First-principles data

IrPtRh₄Co₆ (P1) by r2SCAN+rVV10 (remark: doubtful: it includes the strain energy of another functional's geometry) -> mixing enthalpy with respect to Cm IrRh₂Co₃ and Cm PtRh₂Co₃ 2.007 meV/atom